| Compound | Space group | Case | Theory | Remark | Surface energy γ [J m-2] |
|---|---|---|---|---|---|
| Ga2NP | R3m | (11-20) surface, 7.1 Å film | PET-OMat-S (machine-learned potential) | - | 0.47 |
| ordered Ga₀.₅Al₀.₅N | P3m1, No. 156 | (112̄0) surface, 6.3-Å-thick slab | MACE-MPA-0+D3(BJ) (machine-learned potential) | - | 2.20 |
| W2Co2BP | Pmn21 | (010) surface, 17.5 Å film | PW91 | doubtful: it includes the strain energy of another functional's geometry | 2.50 |
| Pt2GeSi | Pmn21 | (100) surface, 5.4 Å film | PET-OMat-S (machine-learned potential) | - | 1.18 |